Computed values

DFT (r2SCAN) predicts that MgZn17In (R3m) has an imaginary dielectric function ε_2 (interband only) at 3 eV of 8.3 and an imaginary dielectric function ε_2 (interband only) at 5 eV of 1.8.

r²SCAN+rVV10 predicts that KSrCuBr4 (P21/m) has a hole effective mass along b of 1.1 m0, a hole eff. mass (5° from bc-plane normal) of 14 m0 and a hole band mass in a direction inclined at 5° to [001] of 38 m0.

r²SCAN+rVV10 gives zircosulfate (Zr(SO4)2·4H2O) a n(Zr 4d) per atom summed over filled states of 1.7, a mean energy of the filled zirconium 4d states measured from the valence band edge of -4.74 eV, a n(H 1s) per atom summed over filled states of 0.4, a mean energy of the filled hydrogen 1s states measured from the valence band edge of -7.09 eV, a n(S 3p) per atom summed over filled states of 1.2 and a mean energy of the filled sulfur 3p states measured from the valence band edge of -6.09 eV.

DFT (r2SCAN) gives CoNi2Zn4 (I4/mmm) a partial DOS of Co 3d states at E_F per eV and Co atom of 0.54, a partial DOS of Ni 3d states at E_F per eV and Ni atom of 0.48 and a partial DOS of Zn 3d states at E_F per eV and Zn atom of 0.010.

DFT (r2SCAN) gives Ti6SiTe2 (P-62m) a mean atomic volume of 17.8 Å³/atom.

DFT (r2SCAN) predicts that Y2ScMg8 (C2/m) has a C46 of 5.8 GPa.

DFT (r2SCAN) gives BaAgAuZn2 (Imm2) an imaginary dielectric function ε_2 (interband only) at 0.5 eV of 73, an imaginary dielectric function ε_2 (interband only) at 0.75 eV of 50, an imaginary dielectric function ε_2 (interband only) at 1 eV of 41, an imaginary dielectric function ε_2 (interband only) at 1.25 eV of 27, an imaginary dielectric function ε_2 (interband only) at 1.5 eV of 21 and an imaginary dielectric function ε_2 (interband only) at 2 eV of 11.

DFT (r2SCAN) gives YSc4Ag5 (P4/mmm) an imaginary dielectric function ε_2 (interband only) at 0.5 eV of 81, an imaginary dielectric function ε_2 (interband only) at 0.75 eV of 29, an imaginary dielectric function ε_2 (interband only) at 1 eV of 11, an imaginary dielectric function ε_2 (interband only) at 1.25 eV of 7.9, an imaginary dielectric function ε_2 (interband only) at 1.5 eV of 7.7 and an imaginary dielectric function ε_2 (interband only) at 2 eV of 6.6.

DFT (r2SCAN) predicts that Na2ZnPt2O6 (C2/m) has a conduction-band effective mass along b of 1.3 m0, an effective mass of electrons at an angle of 15° to [10−1] of 1.6 m0 and an effective mass of electrons at an angle of 12° to [101] of 3.1 m0.

DFT (r2SCAN) predicts that Mg3Ag4Ga (I4/mmm) has a bulk modulus B_0 of 77 GPa.

r²SCAN shifted to the HSE06 gap predicts that Ga2PoS4 (I4/m) has a calculated blueshift of the absorption onset from the bandgap of 0.44 eV, a photon energy at which the direct absorption coefficient reaches 10 μm⁻¹ of 3.13 eV, a linear absorption coefficient (direct transitions, 589 nm) of 0.00 per μm and a theoretical maximum power conversion efficiency of a 0.5 μm thick solar cell from direct absorption of 4.3 %.

DFT (r2SCAN) gives CsH3Se2O8 (P21/c) a bulk modulus B_0 of 14 GPa.

DFT (r2SCAN) gives lanthanum gallogermanate (P321) a V_zz(La) of 12.7 ×10²¹ V/m², a (V_xx − V_yy)/V_zz at the La site of 0.92, a La NQCC (absolute value) of 63.3 MHz, a La NQR frequency ν_NQR (highest line) of 12.3 MHz, a V_zz(Ge) of -2.33 ×10²¹ V/m² and a (V_xx − V_yy)/V_zz at the Ge site of 0.00.

DFT (r2SCAN) gives Ti3V2Si3 (P63/mcm) a plasma energy of 1.72 eV, an rms band velocity at the Fermi level of 2.01 ×10⁵ m/s, a ρλ of 36.8 ×10⁻¹⁶ Ω m², a min. plasma freq. of 1.43 eV, a plasma frequency along the direction where it is highest of 2.20 eV and a ρ × λ (best axis) of 23.9 ×10⁻¹⁶ Ω m².

DFT (r2SCAN) gives Pd15Cu4In (P4/mmm) an average imaginary part of the interband relative permittivity (800–2500 nm) of 39.

r²SCAN+rVV10 gives AgGe3Te4 (Imm2) a partial DOS of Ag 4d states at E_F per eV and Ag atom of 0.21, a partial DOS of Ge 4s states at E_F per eV and Ge atom of 0.13, a partial DOS of Ge 4p states at E_F per eV and Ge atom of 0.14, a partial DOS of Te 5s states at E_F per eV and Te atom of 0.014 and a partial DOS of Te 5p states at E_F per eV and Te atom of 0.47.